Calculated properties

Calculations on the reaction O-H* + Mo(C6H6)2 → O-Mo(C6H6)(C6H6·H)* on Cu2O(100) with a bridging OH density of 5.6 nm⁻², as a model of the native oxide on Cu (slab cell with a surface area of 1.43 nm²) with HSE06-D3(BJ)//r2SCAN+rVV10 (remark: not checked against measurements; a structure isn't fully relaxed) yield an energy change of reaction from isolated reactants to adsorbed products of 0.09 eV.

With LAK on r2SCAN geometries, we obtain for a Zn atom (bonded to 4 O; 3.61 Å from the defect) at an O vacancy holding one H (charge -1; as H on metal; the missing O was bonded to 1 In and 3 Zn; nearest metals Zn at 1.6 Å, Zn at 1.8 Å, In at 2.0 Å, Zn at 2.1 Å and Zn at 3.5 Å) in a-In–Ga–Zn–O with cation ratio In:Ga:Zn = 1:1:4 (remark: such values missed their lab check; a learned potential made the glass; it may ionize in a larger cell; metals trap two of the electrons, and in HSE06 such forms are almost never as stable as charge +1) a ⁶⁷Zn quadrupole coupling constant (C_Q) of -32.4 MHz.

With r2SCAN, we obtain for a Ga atom (neighbours O at 1.82, 1.86, 1.86 and 1.92 Å; nearest metal Ga at 3.06 Å; 2.2 Å from the defect) at an O vacancy (charge +2; the missing O was bonded to 3 Ga; nearest metals Ga at 2.0 Å, Ga at 2.1 Å, Ga at 2.2 Å, Ga at 2.9 Å and Ga at 3.5 Å) in a-In–Ga–Zn–O with cation ratio In:Ga:Zn = 1:4:1 (remark: such values missed their lab check; a learned potential made the glass; includes a lasting rearrangement of the glass) a C_Q(⁷¹Ga) of 28.8 MHz and a quadrupolar asymmetry parameter η_Q of 0.23.

With r2SCAN, we obtain for a Ga atom (bonded to 5 O at 1.88 to 2.01 Å) in amorphous In-Ga-Zn oxide (In:Ga:Zn = 5:1:3) (defect-free, quenched sample 3) (remark: such values missed their lab check; a learned potential made the glass) a C_Q(⁷¹Ga) of -15.4 MHz and a quadrupolar asymmetry parameter η_Q of 0.60.

With PBEsol, we obtain for RP-structured Ca2SnO4 (stress-free, space group Pbca, the ideal Ruddlesden-Popper cell's axes a ≤ b, single domain at 0 K and fixed strain) an ε_s along a of 14.0, a zero-frequency dielectric constant for E ∥ b of 14.0 and an ε_c(0) of 12.0.

Calculations on Al(CH3)I2* → Al(CH3)I* + I* on the Al-terminated θ-CuAl2(001) surface with harmonic transition-state theory on r2SCAN+rVV10//rev-vdW-DF2 (remark: the same calculation in rev-vdW-DF2 missed its lab check on barriers) yield a lg(k_fwd/s⁻¹) at 200 °C of 10.3, a lg(k_fwd/s⁻¹) at 300 °C of 10.8, a lg(k_fwd/s⁻¹) at 400 °C of 11.1, a 300 °C reverse rate constant per site at unit coverages, log10(k/s⁻¹) of 9.5 and a log10 of the reactive sticking coefficient at 300 °C of 0.0.

Calculations on gaseous W(CO)(NH3) (name: ammine(carbonyl)tungsten) with binary-encounter-Bethe (BEB) theory on Hartree-Fock orbitals with an ωB97M-V threshold (remark: not checked against measurements; Hartree-Fock's electronic state may differ from DFT's) yield a total ionisation cross section σ_ion for 8 eV electrons of 0.892 Å², a total ionisation cross section σ_ion for 10 eV electrons of 2.20 Å², a total ionisation cross section σ_ion for 12 eV electrons of 3.55 Å², a total ionisation cross section σ_ion for 15 eV electrons of 5.10 Å², a total ionisation cross section σ_ion for 20 eV electrons of 7.18 Å² and a total ionisation cross section σ_ion for 30 eV electrons of 10.2 Å².

With transition-state theory on r2SCAN+rVV10, we obtain for the reaction HfCl4 → HfCl3* + Cl* at a full inhibitor layer of acetylacetone (enol) (bound by Hacac → C5H7O2* + ½ H2; 2.7 per nm²) on bare W(110) surface (in-plane cell area 1.48 nm², pressure of the gas 10 Pa) (remark: not checked against measurements; from a constrained structure, not a true saddle; the top may be a constrained point on the way into the layer; with estimated vibrations) an activation energy for reaction out of the adsorbed state from the Arrhenius equation at 250 °C of 0.70 eV, a log10 A (s⁻¹), reaction from the adsorbed state, 250 °C of 11.8, a log10 of the first-order rate constant for reaction of the adsorbed species, in s⁻¹, at 250 °C of 5.1, a log10 k_r (reverse reaction, k_r in s⁻¹) at 250 °C of 8.0 and a log10 of the forward rate per site in s⁻¹ at 250 °C, ignoring the reverse reaction of -4.5.

Calculations on a N_i-O_i pair in 4H-SiC (4H, q = +1, Cs symmetry) with HSE06 at r2SCAN's lattice yield a mean N–C distance (defect N to 2 C neighbours) of 1.458 angstrom and an O–C bond length at the defect of 1.437 angstrom.

With transition-state theory on r2SCAN+rVV10 (no better than guessing on published processes), we obtain for the initial uptake of MoOCl4 after the inhibitor pyridine (100 Pa; a layer with a one-molecule gap in each cell wherever it stays) on bare TiN(100) against amorphous SiO2 terminated by 4.1 OH per nm² (10 Pa precursor partial pressure) (remark: this method missed its lab check on sticking probabilities; first steps on ideal surfaces, not a film's selectivity; one patch of a glass that a learned potential made; the slab has a lower form; this approach missed its lab check on selectivity; uptake on TiN(100) may be too high) an orders of magnitude in uptake-rate ratio, TiN(100) over SiO2, at 250 °C of 1.2 and an orders of magnitude in uptake-rate ratio, TiN(100) over SiO2, at 400 °C of 1.8.

With r2SCAN, we obtain for a C_O-C_Si pair in alpha-quartz SiO2 (charge +2, C1 symmetry, atom: one of the defect's two C, with 2 O and 1 C as neighbours) an ω_E (stiffest axis, all other atoms clamped) of 1352 cm^-1, an Einstein wavenumber along the intermediate principal axis (all other atoms fixed) of 1165 cm^-1 and an Einstein wavenumber along the softest principal axis (all other atoms fixed) of 695 cm^-1.

Calculations on the initial uptake of tricarbonyl(trimethylenemethane)ruthenium after the inhibitor aniline (100 Pa; a full layer wherever it stays) on bare Ru(0001) versus amorphous Si3N4 with 4.3 F and 4.3 NH per nm² (precursor at 10 Pa) with transition-state theory on rev-vdW-DF2//r2SCAN+rVV10 (no better than guessing on published processes) (remark: this method missed its lab check on sticking probabilities; first steps on ideal surfaces, not a film's selectivity; one patch of a glass that a learned potential made; the limits are for a further step that takes 1 s or no time; the slab has a lower form; this approach missed its lab check on selectivity; uptake on Ru(0001) may be too high; uptake on fluorinated Si3N4 may be too low) yield a lower limit of log10 of the uptake rate on Ru(0001) over that on fluorinated Si3N4 (250 °C) of 13.3, a lower limit of log10 of the uptake rate on Ru(0001) over that on fluorinated Si3N4 (350 °C) of 11.9, a upper limit of log10 of the uptake rate on Ru(0001) over that on fluorinated Si3N4 (250 °C) of 16.2 and a upper limit of log10 of the uptake rate on Ru(0001) over that on fluorinated Si3N4 (350 °C) of 15.1.